First-principles data

[r2SCAN+U+rVV10] NiMn6Cl14 (space group P-3): total magnetic moment per atom = 1.3 μB per atom
[r2SCAN] Mn₃Pd₃P₂ (space group P6̄2m, hexagonal): total magnetic moment per atom = 1.5 μB per atom
[r2SCAN+D3] MgSiO₂(OH)₂ (space group Pm, monoclinic): total magnetic moment per atom = 0.0 μB per atom
[r2SCAN] YZrF7 (space group P21/m): total magnetic moment per atom = 0.0 μB per atom